First-principles data

formula	space group	method	theoretical band gap [eV]	measured
LiHSO₄ (lithium hydrogen sulfate)	P1	GW (G0W0@r2SCAN)	10.03	-
LiBi₂SbO₆	C2/c	DD-r2SCANH with spin-orbit coupling	4.84	-
Na2PtAs2	Cmcm	r2SCAN	0.00	-
CaPt(OH)₆	P3̄1c	r2SCAN+rVV10	2.86	-
BiSeBr (bismuth selenobromide)	P3m1	HSE06	1.85	BiSeBr (Pnma): optical gap = 1.5 eV (light polarised E parallel to c)
La₂MnO₄	I4/mmm	r2SCAN+U	0.00	-
elpasolite Rb₂NaGaF₆	-	HSE06	8.67	-
NaPd₂AlO₆	C2/m	r2SCAN+rVV10	2.34	-
CaCu₂	Imma	r2SCAN	0.00	-
Li4Ba5Cd2S9	R3m	HSE06	2.76	-
BI3	P63/mmc	HSE06+D3	2.70	-
Y₂Au₅In	R3̄m	r2SCAN	0.00	-
LiYbAlF₆	P3̄1c	r2SCAN	0.25	-
Ba₃Al₄	Immm	r2SCAN	0.00	-
Au₄Al	I4/m	PBE	0.00	Au4Al (P213): band gap = 0 eV (a metal, no gap)
BaAc2O4	P63/mmc	r2SCAN	3.51	-